compound, system, functional, distance between Fe and its 4 nearest P neighbours [Å], spring constant along the Fe–P axis for each of the 4 nearest P atoms [eV/Å²]
B3 aluminum phosphide, "Fe-on-Al substitution, neutral defect with 5 unpaired electrons", HSE, 2.37, 5.8